Simulation summary

Pb2SBr2 (R-3m); r2SCAN+rVV10; ρ 6.44 g/cm^3; decomposition energy ΔE_d (compound minus competing phases) 37 meV atom⁻¹; E_coh 3.32 eV per atom
Cs2HfSeS2 (Cmcm); r2SCAN+rVV10; ρ 4.84 g/cm^3; E_coh 4.60 eV per atom